DFT results

a missing nitrogen atom with 2 added hydrogen atoms near the GaN(0001)/Al2O3 interface (d = 4.1 Å into GaN, interface 1: Ga-polar GaN(0001)/Al2O3) was studied in r²SCAN (remark: one site in one model; not checked against measurements), where its dissociation energy into 2 free H atoms, Fermi level at midgap of GaN equals 4.58 eV and its binding energy relative to 2 free H atoms (positive if bound), Fermi level at the CBM of GaN equals 4.51 eV.